Simulation summary

1. diamond cubic Si, S–Zn defect pair (S_Si–Zn_Si), charge +1, spin 1/2, about Cs symmetry, nucleus: Si with 4 Si at 2.35 to 2.36 Å, 3.81 Å from the atom with the most spin, mean of 2 alike, the lower in isotropic coupling's size of 2 such: HSE06 (remark: probably depends on the cell's size; the isotropic part lacks core polarization) ²⁹Si HFC Axx (principal value of smallest magnitude) -1.19 MHz, ²⁹Si A-tensor principal component of second-largest magnitude -1.25 MHz, ²⁹Si A-tensor eigenvalue of greatest magnitude -8.71 MHz
2. 4H-CSi (#186), Mg–Ti defect pair (Mg_Si–Ti_Si), 4H polytype, charge -1, spin 1/2, on the quasi-cubic site of Si and the quasi-cubic site of Si, about C1 symmetry, nucleus: Si with 4 C at 1.85 to 1.88 Å, 1.85 Å from the atom with the most spin: HSE06 (remark: the isotropic part lacks core polarization) ²⁹Si HFC Axx (principal value of smallest magnitude) 29.0 MHz, ²⁹Si A-tensor principal component of second-largest magnitude 30.1 MHz, ²⁹Si A-tensor eigenvalue of greatest magnitude 31.7 MHz